First-principles data

* Zn6SSe2Te3 [#156]: Stillinger-Weber (force field) min. optical phonon freq. at Γ (imag. as negative) 34.93 cm^-1
* BeLiAs [#129], +1% axial strain in the [100] direction: LDA min. optical phonon freq. at Γ (imag. as negative) 114.3 cm^-1
* Al5PAs3Sb [#8]: PET-MAD-S 1.6 (machine-learned potential) min. optical phonon freq. at Γ (imag. as negative) 69.55 cm^-1
* Al2AsSb [#25]: PBEsol min. optical phonon freq. at Γ (imag. as negative) 48.15 cm^-1
* AlIn2P3 [#156]: PBEsol min. optical phonon freq. at Γ (imag. as negative) 47.53 cm^-1
* KLaMoO4 [P4/nmm]: MACE-MPA-0 (machine-learned potential) min. optical phonon freq. at Γ (imag. as negative) 52.53 cm^-1
* HfFe2PbO6 [#155]: PET-OMat-S (machine-learned potential) min. optical phonon freq. at Γ (imag. as negative) -235.2 cm^-1
* GeSc2Te4 [#119]: SevenNet-0 (machine-learned potential) min. optical phonon freq. at Γ (imag. as negative) 17.02 cm^-1
* PtS2 [#164]: PBE+D3(BJ) min. optical phonon freq. at Γ (imag. as negative) 294.6 cm^-1
* alpha-GaN: r²SCAN min. optical phonon freq. at Γ (imag. as negative) 142.5 cm^-1, mean electronic dielectric constant ε∞ 5.422; vs experimental value: electronic permittivity 5.3
* wurtzite BP: PBEsol min. optical phonon freq. at Γ (imag. as negative) 209.6 cm^-1
* PdNi3 [#187]: MACE-MPA-0 (machine-learned potential) min. optical phonon freq. at Γ (imag. as negative) 81.89 cm^-1
* wurtzite MgTe [P63mc], +0.75% biaxial strain in the (0001) plane: MACE-MPA-0+D3(BJ) (machine-learned potential) min. optical phonon freq. at Γ (imag. as negative) 31.98 cm^-1
* Ga2TeSe [#160], under biaxial strain of -2.25% in the (0001) plane, other dimensions fixed: MACE-MPA-0+D3(BJ) (machine-learned potential) min. optical phonon freq. at Γ (imag. as negative) 52.91 cm^-1
* BN, sheet: PET-OMat-S+D3(BJ) (machine-learned potential) min. optical phonon freq. at Γ (imag. as negative) 786.4 cm^-1
* tetragonal PtS, under biaxial strain of +3% in the (100) plane, other dimensions fixed: PBEsol min. optical phonon freq. at Γ (imag. as negative) 100.5 cm^-1